First-principles data

Compound	Space group	System	Functional	Result
tetragonal Np2Pt2In	P4/mbm	(100) face, 3.8-Å-thick slab	MACE-MPA-0 (machine-learned potential)	surface energy σ 1.22 J/m2
K2NaInAs2	C2/c	neutral Na interstitial, 24-atom cell, from the pure elements	DFT (r2SCAN)	formation enthalpy 1.17 eV
orthorhombic Mn5Fe3	Cmmm	Zn at the Fe position (next to 4 Fe and 8 Mn), 1 in every 12 substituted	PET-OMat-S (machine-learned potential)	substitution energy 0.70 eV
Ca3Al3Si2NbO14	P321	Hg substituting for Al, 1 in 6	DFT (r2SCAN)	computed largest energy gap near the Fermi level 3.039 eV; computed energy of the lowest unoccupied state relative to the highest occupied state 0.544 eV